Computed values

Crystal	Case	Functional	Remark	Log10 of the reaction probability per collision from the gas (300 °C, if the layer doesn't block it)
reaction Ru(cymene)(chd)* → Ru(cyclo[C(C(CH3)2)CHCHC(CH3)CHCH])(chd)* + H* on Ru(0001) precovered with 5.0 H per nm²	1.59 nm² cell, chd: 1,3-cyclohexadiene, cymene: p-cymene	harmonic transition-state theory on r²SCAN+rVV10//rev-vdW-DF2	the same calculation in rev-vdW-DF2 missed its lab check on clean surfaces' barriers; the search may have missed a lower arrangement of the layer; any barrier to entering the layer is left out; may be too fast, as any rise to the separated fragments isn't counted	0.0